Task: estimate the DFT (PBEsol) result for SrBa2F6 in P-3m1, #164.
Answer: mass per unit volume 4.842 g/cm^3, nearest-neighbor distance averaged over all atoms 2.560 Å, lattice parameter a 4.257 Å, lattice parameter c 10.41 Å and average nearest-neighbor distance at the 8-coordinate Ba site 2.637 Å

Task: estimate the DFT (PBEsol) result for Fe2MnPtB4 in Pm.
Answer: mass per unit volume 9.856 g/cm^3, nearest-neighbor distance averaged over all atoms 1.973 Å, lattice parameter a 4.003 Å, lattice parameter b 3.024 Å, lattice parameter c 5.638 Å and lattice angle β of the conventional cell 91.74 °